[r2SCAN + T-matrix and Boltzmann transport] zinc-blende SiC, potassium substituting for silicon, charge state +1, 2 unpaired electrons, free-carrier scattering neglected, defect concentration 1 × 10²⁰ cm⁻³ (remark: this method missed its lab check on dopants that give free carriers; the defect's scattering is probably a little low; leaves out scattering by the defect's spin or reorientation; may not be converged in the phonon mesh): κL reduction at 300 K = 59 %, defect-induced thermal resistivity at 300 K = 2.8 m K/kW
[HSE06 (partly with r2SCAN force constants) + T-matrix and Boltzmann transport] rhombohedral ZnInGaO₄ [R3m], arsenic substituting for zinc, ordered structure, charge state +1, phonon-carrier scattering neglected, defect concentration 1×10²⁰ cm⁻³, directionally averaged (remark: the same calculation in r2SCAN missed its lab check on dopants that give free carriers; the defect's scattering is probably a little low; the real, disordered material conducts heat much less well; probably a little high, from the phonon mesh): κL reduction at 300 K = 34 %, defect-induced thermal resistivity at 300 K = 21 m K/kW